DFT results

Formula & System & Method & Remark & Quadrupole coupling C_Q of ¹⁷O [MHz] \\
\hline
low-density amorphous structure of InGaZnO4 at 4.75 grams per cubic centimetre & O atom (bonded to 2 In and 1 Ga; 3.90 Å from the defect) at an O vacancy (charge +2; the missing O was bonded to 2 In and 1 Zn; nearest metals In at 2.2 Å, Zn at 2.3 Å, In at 2.4 Å, Ga at 3.2 Å and In at 3.5 Å) & HSE06 on r2SCAN geometries & such values missed their lab check; a learned potential made the glass; includes a lasting rearrangement of the glass & 5.43 \\